A two-dimensional crystal of Nb5Se2 [I4/mmm] (1 layer) was studied in r²SCAN+D3(BJ), where its cleavage energy E_cl equals 0.74 J/m2.